Calculated properties

At the r2SCAN0 level, Na6 O18 Tb8 (space group P21/c, monoclinic) (remark: 4f moments left out) shows a magnetic moment of 0.0 μB/atom.
According to r2SCAN, Nb12GaGe3 (space group Fm-3) (remark: the magnetic order is undecided) has a magnetic moment of 0.1 μB/atom.